{"compound": "Cs2Rb (010) surface", "space_group": "No. 69", "system": "11.3-Å-thick slab", "method": "DFT-PBEsol", "work function [eV]": 2.11}
{"compound": "W2MoSi6 (001) surface", "space_group": "No. 21", "system": "19.8-Å-thick slab", "method": "DFT (LDA)", "work function [eV]": 4.52}